LaIBr (P6₃mc, hexagonal) was studied in MACE-MPA-0 (machine-learned potential) (remark: doubtful: it includes the strain energy of another functional's geometry), where its energy relative to the P-6m2 order equals -5.985 meV/atom. Within PBE0, MoSeTe (P3m1, trigonal) (ordering with P3m1 symmetry, 7% of pairs unlike) (remark: doubtful: it includes the strain energy of another functional's geometry) is found to have an energy relative to the P-6m2 order of -2.392 meV/atom. GeHfO₄ (P3̄m1, trigonal) (ordering with P3m1 symmetry, 38% of pairs unlike) was studied in AM05 (remark: doubtful: it includes the strain energy of another functional's geometry), where its energy relative to the P-6m2 order equals 64.44 meV/atom. ordered Hf₀.₅Zr₀.₅N (Fdd2, orthorhombic) was studied in DFT (PBE) (remark: doubtful: it includes the strain energy of another functional's geometry), where its energy relative to the P-6m2 order equals 0.474 meV/atom. Within SevenNet-0 (machine-learned potential), GeTiO₄ (P3̄m1, trigonal) (ordering with P3̄m1 symmetry, 62% of pairs unlike) is found to have an energy relative to the P-6m2 order of 15.06 meV/atom. Within RPBE, Y2CdSe4 (P3m1) (P3m1 order with 75% unlike pairs) (remark: doubtful: it includes the strain energy of another functional's geometry) is found to have an energy relative to the P-6m2 order of 32.29 meV/atom. Within PET-OMAD-S (machine-learned potential), HfZr3N4 (P-3m1) (P-3m1 order with 12% unlike pairs) is found to have an energy relative to the P-6m2 order of 1.489 meV/atom. Within PET-MAD-S 1.6 (machine-learned potential), HfNbP2 (P-3m1) (P-3m1 order with 10% unlike pairs) is found to have an energy relative to the P-6m2 order of 14.88 meV/atom. Within PBE+D3(BJ), Mo2SSe3 (P-3m1) (P-3m1 order with 20% unlike pairs) is found to have an energy relative to the P-6m2 order of -1.572 meV/atom. Within optB86b-vdW, ordered NiSe₀.₂₅Te₀.₇₅ (P3̄m1, trigonal) (ordering with P3̄m1 symmetry, 25% of pairs unlike) (remark: doubtful: it includes the strain energy of another functional's geometry) is found to have an energy relative to the P-6m2 order of 4.260 meV/atom. Within LAK, InTaScC (P3m1, trigonal) (ordering with P3m1 symmetry, 33% of pairs unlike) (remark: doubtful: it includes the strain energy of another functional's geometry) is found to have an energy relative to the P-6m2 order of -4.710 meV/atom. Zr₂HfN₃ (P6₃/mmc, hexagonal) was studied in WC (remark: doubtful: it includes the strain energy of another functional's geometry), where its energy relative to the P-6m2 order equals -0.135 meV/atom. Within DFT (PBE), TaNbC2 (Ama2) (remark: doubtful: it includes the strain energy of another functional's geometry) is found to have an energy relative to the P-6m2 order of 0.389 meV/atom. WSSe (P3m1, trigonal) was studied in PBE+D3(BJ), where its energy relative to the P-6m2 order equals -2.244 meV/atom. Nb₄CN₃ (P3m1, trigonal) (ordering with P3m1 symmetry, 12% of pairs unlike) was studied in DFT (PBE) (remark: doubtful: it includes the strain energy of another functional's geometry), where its energy relative to the P-6m2 order equals -24.91 meV/atom. AlNi₄As₃ (P3̄m1, trigonal) (ordering with P3̄m1 symmetry, 12% of pairs unlike) was studied in DFT (PBE) (remark: doubtful: it includes the strain energy of another functional's geometry), where its energy relative to the P-6m2 order equals 13.96 meV/atom. Within MACE-MPA-0 (machine-learned potential), CuNi (Pmma, orthorhombic) is found to have an energy relative to the P-6m2 order of 22.59 meV/atom. MoSSe (P3m1, trigonal) was studied in DFT (PBE) (remark: doubtful: it includes the strain energy of another functional's geometry), where its energy relative to the P-6m2 order equals -1.898 meV/atom. Ni2HgSn (P6mm) was studied in DFT (PBE) (remark: doubtful: it includes the strain energy of another functional's geometry), where its energy relative to the P-6m2 order equals 8.895 meV/atom. Within DFT (PBEsol), β-PbLi (Pm3̄m, cubic) (remark: doubtful) is found to have an energy relative to the P-6m2 order of -68.39 meV/atom. Within MACE-MPA-0 (machine-learned potential), HfAl (P4/mmm) is found to have an energy relative to the P-6m2 order of -141.1 meV/atom. CuRh (Pmmn, orthorhombic) was studied in DFT-LDA (remark: doubtful: it includes the strain energy of another functional's geometry), where its energy relative to the P-6m2 order equals -39.41 meV/atom. Within revPBE, Mo₂VN₃ (P3̄m1, trigonal) (remark: doubtful: it includes the strain energy of another functional's geometry) is found to have an energy relative to the P-6m2 order of -11.56 meV/atom. Within PBE+D3(BJ), Ga2SeS (P3m1) is found to have an energy relative to the P-6m2 order of 0.003 meV/atom. Fe3SSe2 (P-3m1) was studied in WC (remark: doubtful: it includes the strain energy of another functional's geometry), where its energy relative to the P-6m2 order equals -6.958 meV/atom.